First-principles data

- amorphous In0.67Zn0.15Sn0.09W0.09O1.61: r2SCAN meta-GGA (remark: a learned potential made the glass) DC dielectric constant 15.9
- amorphous yttrium silicon oxynitride (Y0.51Si0.49O1.449N0.198): r2SCAN meta-GGA (remark: a learned potential made the glass) DC dielectric constant 11.5